## Ag₄BiSn (F4̄3m, no. 216), substitutional In impurity at the Bi site, 1 out of 4
r2SCAN meta-GGA results
density of states within about 0.4 eV of the Fermi level: 0.316 states/eV per atom

## Ba₂Ga₃InMg₄ (P4̄m2, no. 115), substitutional Li impurity at the Mg site (site 2 of 3), 1 out of 16
r²SCAN+SOC results
density of states within about 0.4 eV of the Fermi level: 0.604 states/eV per atom

## AuNiPtZn₃Zr₃ (P3, no. 143), substitutional Hf impurity at the Zr site, 1 out of 9
HSE06 hybrid DFT results
density of states within about 0.4 eV of the Fermi level: 0.473 states/eV per atom

## cubic BaNbO₃, substitutional Na impurity at the Nb site, 1 out of 8
r²SCAN+SOC results
remark: doubtful
density of states within about 0.4 eV of the Fermi level: 0.187 states/eV per atom

## PuPb2 (I41/amd), neutral Pb interstitial, 24-atom cell
DFT (PBEsol) results
density of states within about 0.4 eV of the Fermi level: 2.423 states/eV per atom
spin polarisation near the Fermi level: 75.95 %
net spin moment of the cell: 44.57 μB
largest spin moment on one atom: 5.194 μB

## PtRu₆ (C2/m, no. 12)
r2SCAN meta-GGA results
density of states within about 0.4 eV of the Fermi level: 0.993 states/eV per atom

## N₇Nb₄Zr₃ (Cm, no. 8), neutral vacant Zr site (site 1 of 3), 42-atom simulation cell
HSE06 hybrid DFT results
density of states within about 0.4 eV of the Fermi level: 0.149 states/eV per atom

## NbPt₇ (C2/m, no. 12), neutral Nb-on-Pt antisite (next to 12 Pt), 32-atom simulation cell
HSE12 results
density of states within about 0.4 eV of the Fermi level: 0.427 states/eV per atom

## Pd₃Se₂Tl₂ (R3̄m, no. 166), substitutional Te impurity at the Se site, 1 out of 8
r2SCAN meta-GGA results
density of states within about 0.4 eV of the Fermi level: 0.506 states/eV per atom

## CaGa₃Zn (I4̄m2, no. 119), neutral vacant Ga site (5-fold site), 25-atom simulation cell
HSE03 results
density of states within about 0.4 eV of the Fermi level: 0.279 states/eV per atom

## WC-type tantalum nitride
r2SCAN meta-GGA results
density of states within about 0.4 eV of the Fermi level: 0.038 states/eV per atom

## Ti5CuAl4 (P4/mmm)
DFT (PBEsol) results
density of states within about 0.4 eV of the Fermi level: 0.892 states/eV per atom

## CaF2-type platinum dialuminide, substitutional Zn impurity at the Pt site, 6.25% Zn substitution
r2SCAN meta-GGA results
density of states within about 0.4 eV of the Fermi level: 0.357 states/eV per atom

## AuCu₂Hf₃Zn₃ (P31m, no. 157), substitutional Sc impurity at the Hf site, 1 out of 9
HSE06 hybrid DFT results
density of states within about 0.4 eV of the Fermi level: 0.461 states/eV per atom

## Ag₅Al₇Sr (Imm2, no. 44), substitutional Pd impurity at the Ag site (12-fold site), 20% Pd substitution
mBEEF results
density of states within about 0.4 eV of the Fermi level: 0.284 states/eV per atom

## NbS₆Se₂W₃ (P6̄m2, no. 187)
rev-vdW-DF2 results
density of states within about 0.4 eV of the Fermi level: 0.242 states/eV per atom

## Ag₂CdMg₅Y₈ (I4/mmm, no. 139)
SG4 results
density of states within about 0.4 eV of the Fermi level: 0.991 states/eV per atom

## Co₃GeNi₃Si₅ (Pmm2, no. 25)
DFT-LDA results
density of states within about 0.4 eV of the Fermi level: 0.469 states/eV per atom
spin polarisation near the Fermi level: -15.42 %
largest spin moment on one atom: 0.383 μB

## CdSSe₂Sn₂ (I4/mmm, no. 139)
HSE06 hybrid DFT results
density of states within about 0.4 eV of the Fermi level: 0.047 states/eV per atom

## C40 tantalum disilicide (P6₄22, no. 181)
DFT-LDA results
density of states within about 0.4 eV of the Fermi level: 0.298 states/eV per atom

## Au₂IrZn₅ (C2/m, no. 12)
SOGGA results
density of states within about 0.4 eV of the Fermi level: 0.291 states/eV per atom

## Nb₂PdS₆ (C2/m, no. 12), substitutional Ti impurity at the Nb site, 1 out of 6
HSE06+D3(BJ) results
density of states within about 0.4 eV of the Fermi level: 0.117 states/eV per atom

## Ni₃Si₈Ti (R3̄m, no. 166)
HSE06 hybrid DFT results
density of states within about 0.4 eV of the Fermi level: 0.295 states/eV per atom

## C15 Cr₂Nb (Fd3̄m, no. 227), substitutional Hf impurity at the Nb site, 1 out of 8
MS2 results
density of states within about 0.4 eV of the Fermi level: 0.958 states/eV per atom